Calculated properties

Formula; Case; Method; Remark; Result
HfO2 in the polar orthorhombic Pca2₁ phase with La on 6.25% of the cation sublattice, layered by filling adjacent cation planes ⊥ b in turn, and charge-compensating vacancies on 1.56% of O sites; zero external stress, Hf30La2O63 periodic cell, one domain, index 1 for the long axis and 3 for the polar axis, pointing along P relative to fluorite; r2SCAN+rVV10; not checked against measurements; "stiffness coefficient C11 362 GPa; stiffness coefficient C22 384 GPa; stiffness coefficient C33 374 GPa; stiffness coefficient C23 129 GPa; stiffness coefficient C13 104 GPa; stiffness coefficient C12 142 GPa"
polar orthorhombic (Pca21) HfO2 with Mg on 3.12% of the cation sites, compensating vacancies on 1.56% of the O sites and uncompensated vacancies on 1.56% of the O sites; stress-free, one quasi-random Hf31MgO62 cell, single domain, axis 1 the long one and 3 along the polarization as counted from fluorite; LDA; not checked against measurements; "stiffness coefficient C11 405 GPa; stiffness coefficient C22 395 GPa; stiffness coefficient C33 389 GPa; stiffness coefficient C23 136 GPa; stiffness coefficient C13 132 GPa; stiffness coefficient C12 164 GPa"
Pca2₁ HfO2 with Sr on 3.12% and Mo on 3.12% of the cation sites; zero stress, single Hf30SrMoO64 SQS, single domain, axis 1 ∥ long axis, axis 3 ∥ P (fluorite reference); r2SCAN+rVV10; not checked against measurements; "stiffness coefficient C11 357 GPa; stiffness coefficient C22 394 GPa; stiffness coefficient C33 379 GPa; stiffness coefficient C23 129 GPa; stiffness coefficient C13 104 GPa; stiffness coefficient C12 138 GPa"
Pca2₁ Hf0.5Zr0.5O2 with Y on 12.5% and Mo on 6.25% of the cation sites; zero stress, single Hf13Zr13Y4Mo2O64 SQS, single domain, axis 1 ∥ long axis, axis 3 ∥ P (fluorite reference); LDA; not checked against measurements; "stiffness coefficient C11 350 GPa; stiffness coefficient C22 365 GPa; stiffness coefficient C33 357 GPa; stiffness coefficient C23 125 GPa; stiffness coefficient C13 114 GPa; stiffness coefficient C12 141 GPa"
Pca2₁ Hf0.75Zr0.25O2 with 3.12% Ca on cation sites, compensated by vacancies on 1.56% of O sites; zero stress, single Hf23Zr8CaO63 SQS, single domain, axis 1 ∥ long axis, axis 3 ∥ P (fluorite reference); PBEsol; not checked against measurements; "stiffness coefficient C11 370 GPa; stiffness coefficient C22 377 GPa; stiffness coefficient C33 374 GPa; stiffness coefficient C23 127 GPa; stiffness coefficient C13 118 GPa; stiffness coefficient C12 148 GPa"
Pca2₁ Hf0.5Zr0.5O2 with Sr on 6.25% and Nb on 12.5% of the cation sites; zero stress, single Hf13Zr13Nb4Sr2O64 SQS, single domain, axis 1 ∥ long axis, axis 3 ∥ P (fluorite reference); r2SCAN; not checked against measurements; "stiffness coefficient C11 284 GPa; stiffness coefficient C22 358 GPa; stiffness coefficient C33 375 GPa; stiffness coefficient C23 125 GPa; stiffness coefficient C13 89 GPa; stiffness coefficient C12 108 GPa"
wurtzite ZnO doped with 50% Ca on the cation sites; zero pressure, one Zn24Ca24O48 SQS, single-domain state; HSE06; not checked against measurements; "stiffness coefficient C11 141 GPa; stiffness coefficient C12 95 GPa; stiffness coefficient C13 82 GPa; stiffness coefficient C33 81 GPa; stiffness coefficient C44 46 GPa"
Ge-doped polar orthorhombic Hf0.75Zr0.25O2 (Pca2₁) with Ge on 6.25% of cation sites; zero stress, single Hf23Zr7Ge2O64 SQS, single domain, axis 1 ∥ long axis, axis 3 ∥ P (fluorite reference); PBEsol; not checked against measurements; "stiffness coefficient C11 304 GPa; stiffness coefficient C22 374 GPa; stiffness coefficient C33 379 GPa; stiffness coefficient C23 130 GPa; stiffness coefficient C13 95 GPa; stiffness coefficient C12 118 GPa"
ZnO (wurtzite), Na content 16.7% and Y content 16.7% of cation sites; zero pressure, one Zn32Na8Y8O48 SQS, single-domain state; HSE06; not checked against measurements; "stiffness coefficient C11 144 GPa; stiffness coefficient C12 93 GPa; stiffness coefficient C13 75 GPa; stiffness coefficient C33 107 GPa; stiffness coefficient C44 38 GPa"
HfO2 in the polar orthorhombic Pca2₁ phase with La on 12.5% of the cation sublattice, layered by filling adjacent cation planes ⊥ b in turn, and charge-compensating vacancies on 3.12% of O sites; zero external stress, Hf28La4O62 periodic cell, one domain, index 1 for the long axis and 3 for the polar axis, pointing along P relative to fluorite; LDA; not checked against measurements; "stiffness coefficient C11 336 GPa; stiffness coefficient C22 363 GPa; stiffness coefficient C33 357 GPa; stiffness coefficient C23 130 GPa; stiffness coefficient C13 147 GPa; stiffness coefficient C12 159 GPa"
Pca2₁ HfO2 with 6.25% Ba on cation sites, compensated by vacancies on 3.12% of O sites; coherently strained (111) film, 0% biaxial, disorder represented by one Hf30Ba2O62 quasirandom cell, single ferroelectric domain, 1-axis long, 3-axis parallel to the fluorite-referenced polarization; r2SCAN; not checked against measurements; "stiffness coefficient C11 338 GPa; stiffness coefficient C22 337 GPa; stiffness coefficient C33 352 GPa; stiffness coefficient C23 110 GPa; stiffness coefficient C13 96 GPa; stiffness coefficient C12 119 GPa"